Computed values

When an I atom (bonded to Ti; one of 4 alike) of intact adsorbed TiI4 on silanol-terminated SiO₂ (α-cristobalite, (101) face) with 4.9 single ≡Si–OH sites per nm² (coverage 0.61 per nm²) is calculated with r²SCAN ΔSCF on r²SCAN+rVV10 geometries (remark: its lab check passed, but had no case like this), the I 3d5/2 core ionization energy (relative to the vacuum level of the surface with no adsorbate, calibrated using one experimental peak) is 625.12 eV.
When cyclo[C(CHCH₃)CHCHCHCHCH]* + O* → cyclo[C(CHCH₂)CHCHCHCHCH]* + OH* on Ru(101̄1) is calculated with optB88-vdW//rev-vdW-DF2 (remark: not checked against measurements), the energy of reaction with all species adsorbed separately is 0.13 eV.